DFT results

Compound & Space group & Theory & Mean distance from I to its 14 nearest neighbours [Å] \\
\hline
BrCl$_3$Cs$_3$I$_2$Rb$_3$ & Cmm2, #35 & PBEsol & 3.911 \\